Computed values

HfZrNi2Pd2In2 [P-4m2, tetragonal] was studied in r2SCAN, where its CIELAB lightness L* equals 71, its a* (CIELAB colour) equals 5, its CIELAB b* (+ yellow, − blue) equals 1 and its C*ab equals 5.

Within r2SCAN, La2Zn3Al5 [Ibam] is found to have a CIELAB lightness L* of 81, an a* (CIELAB colour) of 2, a CIELAB b* (+ yellow, − blue) of -1 and a C*ab of 2.

Within r2SCAN, δ-Cu7In3 is found to have a CIELAB lightness L* of 86, an a* (CIELAB colour) of -1, a CIELAB b* (+ yellow, − blue) of 0.00 and a C*ab of 1.

Within r2SCAN, BaMgInSn2 [I-4m2] is found to have a CIELAB lightness L* of 80, an a* (CIELAB colour) of -2, a CIELAB b* (+ yellow, − blue) of -1 and a C*ab of 2.

Within r2SCAN, Y2NiPt3Si4 [P-4m2, tetragonal] is found to have a CIELAB lightness L* of 72, an a* (CIELAB colour) of 5, a CIELAB b* (+ yellow, − blue) of 4 and a C*ab of 6.

Hf2Rh3Zn [P-3m1] was studied in r2SCAN, where its CIELAB lightness L* equals 69, its a* (CIELAB colour) equals 4, its CIELAB b* (+ yellow, − blue) equals 0.00 and its C*ab equals 4.

Ag2InGa [R3m] was studied in r2SCAN, where its CIELAB lightness L* equals 91, its a* (CIELAB colour) equals 1, its CIELAB b* (+ yellow, − blue) equals -1 and its C*ab equals 2.

Within r2SCAN, Ru5PtAl6 [Immm, orthorhombic] is found to have a CIELAB lightness L* of 64, an a* (CIELAB colour) of 0.00, a CIELAB b* (+ yellow, − blue) of -8 and a C*ab of 8.

Within r2SCAN, Ba3Pd2Au4 [C2/m] is found to have a CIELAB lightness L* of 68, an a* (CIELAB colour) of 3, a CIELAB b* (+ yellow, − blue) of -2 and a C*ab of 4.

Hf2Pt2Au [P4/mbm, tetragonal] was studied in r2SCAN, where its CIELAB lightness L* equals 73, its a* (CIELAB colour) equals 1, its CIELAB b* (+ yellow, − blue) equals 3 and its C*ab equals 3.

Mg5Bi [Pmmn, orthorhombic] was studied in r2SCAN, where its CIELAB lightness L* equals 91, its a* (CIELAB colour) equals 0.00, its CIELAB b* (+ yellow, − blue) equals 1 and its C*ab equals 1.

Within r2SCAN, Y2Pd3AgGe4 [P-4m2, tetragonal] is found to have a CIELAB lightness L* of 75, an a* (CIELAB colour) of 7, a CIELAB b* (+ yellow, − blue) of 7 and a C*ab of 10.

Nb12RuIn3 [Pmmm, orthorhombic] was studied in r2SCAN, where its CIELAB lightness L* equals 83, its a* (CIELAB colour) equals 1, its CIELAB b* (+ yellow, − blue) equals 3 and its C*ab equals 4.

Within r2SCAN, Y3Ir2In4 [P-6, hexagonal] is found to have a CIELAB lightness L* of 77, an a* (CIELAB colour) of 0.00, a CIELAB b* (+ yellow, − blue) of 1 and a C*ab of 2.

Bi2PtO4 [P4/ncc, tetragonal] was studied in r2SCAN, where its CIELAB lightness L* equals 54, its a* (CIELAB colour) equals -2, its CIELAB b* (+ yellow, − blue) equals -3 and its C*ab equals 4.

MoCrGaC [P63mc] was studied in r2SCAN, where its CIELAB lightness L* equals 75, its a* (CIELAB colour) equals 2, its CIELAB b* (+ yellow, − blue) equals 2 and its C*ab equals 3.